Y6RuRh5 (space group Cmmm, #65) | r2SCAN | V/N 19.8 Å^3/atom
Rh2O3(II) | PBEsol | V/N 10.0 Å^3/atom
Mn4PdNi5 (space group Pmmm) | HSE06 (remark: doubtful: it relaxed to a cell whose proportions differ from the given one's by over 8%) | V/N 13.1 Å^3/atom
UIrSi3 (space group I4mm, #107) | r2SCAN | V/N 17.1 Å^3/atom
Cd2Zn3STe4 (space group R3m, #160) | HSE06 | V/N 29.6 Å^3/atom
ZrWSi (space group Pnma, #62) | PET-MAD-S 1.6 (machine-learned potential) | V/N 16.9 Å^3/atom
NiIn3AuAg (space group I4/mmm) | PET-OMat-S (machine-learned potential) | V/N 19.7 Å^3/atom
Sc2PdCu (space group P4/mmm) | r2SCAN | V/N 17.4 Å^3/atom
La3Ir2PtSn3 (space group P-62m, #189) | PBEsol | V/N 22.6 Å^3/atom
Pb4SSe3 (space group C2/m) | r2SCAN | V/N 28.8 Å^3/atom
Y2Sc2GeBiTe2 (space group P2/m, #10) | r2SCAN | V/N 27.3 Å^3/atom
FePd6Cu2 (space group Fmmm) | EAM (force field) | V/N 13.9 Å^3/atom